Calculated properties

r²SCAN+SOC gives a (100) film of ThCu2Ge2 (about 8 Å thick (on the ordered crystal's own axes), with Ni for the outermost Cu) a work function of 4.10 eV.

GGA-PBEsol predicts that a (110) surface slab of Ta (approximately 14 Å thick) has a work function of 4.86 eV.

GGA-PBE predicts that monoclinic LiMg<sub>2</sub>Sn(010) surface (space group Cm) (t<sub>film</sub> = 10.0 Å) has a work function of 3.25 eV.

optB88-vdW predicts that a (0001) surface slab of Cu (approximately 14 Å thick) has a work function of 5.08 eV.

r²SCAN gives rhombohedral NbSiC<sub>2</sub>(11-20) surface (space group R3m) (t<sub>film</sub> = 8.0 Å) a work function of 4.00 eV.

r²SCAN+rVV10 gives L21 MnNi<sub>2</sub>Sb(110) surface (t<sub>film</sub> = 8.4 Å) a work function of 4.44 eV.

vdW-DF predicts that monoclinic Na<sub>6</sub>ZnGe<sub>2</sub>(010) surface (space group C2/m) (t<sub>film</sub> = 5.2 Å) (remark: doubtful) has a work function of 1.69 eV.

r²SCAN gives a (100) surface slab of SnBi (ca. 9 Å thick, outermost tin exchanged for lead) a work function of 4.00 eV.

As measured, PtSi (Pnma) has a work function of 4.97 eV. GGA-PBEsol gives the (100) surface of orthorhombic PtSi (space group Pnma) (5.6 Å film) a work function of 5.13 eV.

PW91 gives rhombohedral PtTe(11-20) surface (space group R-3m) (t<sub>film</sub> = 7.9 Å) a work function of 4.81 eV.

GGA-PBEsol predicts that trigonal Hf<sub>2</sub>ZrC<sub>3</sub>(10-10) surface (space group P-3m1) (t<sub>film</sub> = 11.3 Å) has a work function of 3.87 eV.

DFT-LDA predicts that the point defect S<sub>Cl</sub> in a sheet of YCl (x_S = 12.5%) (remark: doubtful) has a work function of 4.51 eV.

PW91 predicts that a 2D slab of trigonal ZrSeTe (space group P3m1) (3L) (remark: doubtful) has a work function of 4.86 eV.

GGA-PBE predicts that the (110) surface of WCu (space group Cmme) (10.2 Å film) has a work function of 4.37 eV.

rev-vdW-DF2 predicts that orthorhombic Nb<sub>2</sub>AsP(010) surface (space group Imm2) (t<sub>film</sub> = 6.9 Å) has a work function of 4.84 eV.

r²SCAN+rVV10 gives a (001) surface slab of FeSi (approximately 9 Å thick) (remark: doubtful) a work function of 4.65 eV.

PBE+D3(BJ) predicts that a 2D slab of rhombohedral InSbTe<sub>3</sub> (space group R3m) (2L) has a work function of 5.08 eV.

PBEsol+D3(BJ) gives the (001) surface of CaBi2 (space group Cmcm) (4.5 Å film) a work function of 3.89 eV.

GGA-PBEsol gives Bi substituting for Se (site 1 of 2) in a sheet of Ga3Te2Se (16.7% Bi) (remark: doubtful) a work function of 4.87 eV.

PBE+D3(BJ) predicts that a 2D slab of orthorhombic MoReS<sub>4</sub> (space group Pmma) (2L) has a work function of 4.39 eV.

PBE+D3(BJ) gives a 2D slab of monoclinic HfSnS<sub>2</sub>Se<sub>2</sub> (space group Pm) (thickness 1 layer) (remark: doubtful) a work function of 5.80 eV.

GGA-PBE predicts that a (100) film of ZrTiSi2 (about 10 Å thick (on the ordered crystal's own axes), with Hf for the outermost Zr) has a work function of 3.76 eV.

r²SCAN gives the (10-11) surface of RhCo (space group R-3m) (9.0 Å film) (remark: doubtful) a work function of 4.67 eV.

In the lab, Co (fcc, Fm-3m) shows a work function of 5 eV. GGA-PBEsol predicts that cubic Co(110) surface (space group Fm-3m) (t<sub>film</sub> = 4.9 Å) has a work function of 4.49 eV.

GGA-PBE predicts that a (001) surface slab of Sr<sub>2</sub>MnO<sub>4</sub> (ca. 12 Å thick, outermost strontium exchanged for calcium) (remark: doubtful) has a work function of 4.18 eV.

In the lab, Pd (Fm-3m) shows a work function of 5.12 eV (given as minus the chemical potential of the bulk metal). GGA-PBEsol predicts that hcp Pd(0001) surface (space group P6<sub>3</sub>/mmc) (t<sub>film</sub> = 4.6 Å) has a work function of 5.37 eV.

GGA-PBEsol predicts that the (001) surface of beta-SbO2 (space group C2/c) (14.3 Å film) has a work function of 6.39 eV.

r²SCAN+D3(BJ)-ATM predicts that the (10-10) surface of hexagonal ReB2 (space group P63/mmc) (7.6 Å film) has a work function of 4.82 eV.

GGA-PBEsol gives the (11-20) surface of AgAl (space group R-3m) (8.8 Å film) a work function of 4.45 eV.

r²SCAN predicts that hexagonal ZrMoN<sub>2</sub>(11-20) surface (space group P-6m2) (t<sub>film</sub> = 7.4 Å) has a work function of 3.74 eV.

GGA-PBE gives the (110) surface of Fe2PtNi (space group Pmmm) (8.6 Å film) a work function of 4.95 eV.

DFT-LDA gives rhombohedral IrCo(11-20) surface (space group R-3m) (t<sub>film</sub> = 6.5 Å) a work function of 4.99 eV.